First-principles data

DFT-r2SCAN run on tetragonal Ca₂Rh₅InB₂ [P4/mbm] finished: CIELAB lightness L* = 74, a* coordinate in CIELAB color space = 3, b* (CIELAB color) = 5, CIELAB chroma C* = 5
DFT-r2SCAN run on orthorhombic Cu₉Ag [Cmmm] finished: CIELAB lightness L* = 85, a* coordinate in CIELAB color space = 0.00, b* (CIELAB color) = 8, CIELAB chroma C* = 8
r2SCAN+rVV10 run on Eu2Cd2As3 [C2/m] finished: CIELAB lightness L* = 67, a* coordinate in CIELAB color space = 0.00, b* (CIELAB color) = -3, CIELAB chroma C* = 3
DFT-r2SCAN run on orthorhombic WMnCoIr [Pmmm] finished: CIELAB lightness L* = 83, a* coordinate in CIELAB color space = -1, b* (CIELAB color) = 1, CIELAB chroma C* = 1
DFT-r2SCAN run on monoclinic Cu₆AuSi₂ [C2/m] finished: CIELAB lightness L* = 78, a* coordinate in CIELAB color space = 1, b* (CIELAB color) = 0.00, CIELAB chroma C* = 1
r2SCAN+rVV10 run on hexagonal CsMo₃Se₃ [P6₃/m] finished: CIELAB lightness L* = 67, a* coordinate in CIELAB color space = -1, b* (CIELAB color) = -5, CIELAB chroma C* = 5
DFT-r2SCAN run on BaCa4Zn [P4/mmm] finished: CIELAB lightness L* = 84, a* coordinate in CIELAB color space = 0.00, b* (CIELAB color) = 11, CIELAB chroma C* = 11
DFT-r2SCAN run on BaRu2Ga9 [P6/mmm] finished: CIELAB lightness L* = 78, a* coordinate in CIELAB color space = 3, b* (CIELAB color) = -2, CIELAB chroma C* = 4
DFT-r2SCAN run on monoclinic Sr₂Pd₂Ag [C2/c] finished: CIELAB lightness L* = 74, a* coordinate in CIELAB color space = 3, b* (CIELAB color) = 4, CIELAB chroma C* = 5
DFT-r2SCAN run on Cu8AuSe6 [R-3] finished: CIELAB lightness L* = 64, a* coordinate in CIELAB color space = 1, b* (CIELAB color) = -6, CIELAB chroma C* = 6
DFT-r2SCAN run on YRhGe3 [I4mm] finished: CIELAB lightness L* = 80, a* coordinate in CIELAB color space = 4, b* (CIELAB color) = 1, CIELAB chroma C* = 4
DFT-r2SCAN run on cubic Fe₂NbGe [Fm3̄m] finished: CIELAB lightness L* = 75, a* coordinate in CIELAB color space = 5, b* (CIELAB color) = -2, CIELAB chroma C* = 6
DFT-r2SCAN run on orthorhombic W₂NiB₂ [Immm] finished: CIELAB lightness L* = 78, a* coordinate in CIELAB color space = -2, b* (CIELAB color) = 4, CIELAB chroma C* = 5
DFT-r2SCAN run on rhombohedral La₂Rh₂Ir₅ [R3̄m] finished: CIELAB lightness L* = 85, a* coordinate in CIELAB color space = -1, b* (CIELAB color) = 4, CIELAB chroma C* = 5
DFT-r2SCAN run on orthorhombic ScRh₂Ge [Cmcm] finished: CIELAB lightness L* = 74, a* coordinate in CIELAB color space = 1, b* (CIELAB color) = 5, CIELAB chroma C* = 5
DFT-r2SCAN run on tetragonal CaTa₂Al₄ [I4/mmm] finished: CIELAB lightness L* = 76, a* coordinate in CIELAB color space = -2, b* (CIELAB color) = 4, CIELAB chroma C* = 5
DFT-r2SCAN run on orthorhombic MgZrInGa [Pmmm] finished: CIELAB lightness L* = 79, a* coordinate in CIELAB color space = -1, b* (CIELAB color) = -2, CIELAB chroma C* = 2
r2SCAN+rVV10 run on InSn2Se3 [Immm] finished: CIELAB lightness L* = 80, a* coordinate in CIELAB color space = 0.00, b* (CIELAB color) = -2, CIELAB chroma C* = 2
DFT-r2SCAN run on HfCu2Zn3 [P6/mmm] finished: CIELAB lightness L* = 79, a* coordinate in CIELAB color space = -1, b* (CIELAB color) = 11, CIELAB chroma C* = 11
DFT-r2SCAN run on tetragonal SrAu₄Al₂ [I4/mmm] finished: CIELAB lightness L* = 85, a* coordinate in CIELAB color space = 0.00, b* (CIELAB color) = 3, CIELAB chroma C* = 3
r2SCAN+rVV10 run on tetragonal Cs₃Tl₂I₂Br₅ [I4/mmm] finished: CIELAB lightness L* = 43, a* coordinate in CIELAB color space = 0.00, b* (CIELAB color) = 10, CIELAB chroma C* = 10
DFT-r2SCAN run on monoclinic Hf₂Nb₂C₃ [C2/m] finished: CIELAB lightness L* = 72, a* coordinate in CIELAB color space = 3, b* (CIELAB color) = 3, CIELAB chroma C* = 4
r2SCAN+rVV10 run on wurtzite HgS finished: CIELAB lightness L* = 57, a* coordinate in CIELAB color space = 0.00, b* (CIELAB color) = -3, CIELAB chroma C* = 3
DFT-r2SCAN run on rhombohedral Y₄Rh₂Pd [R3̄m] finished: CIELAB lightness L* = 77, a* coordinate in CIELAB color space = 0.00, b* (CIELAB color) = 13, CIELAB chroma C* = 13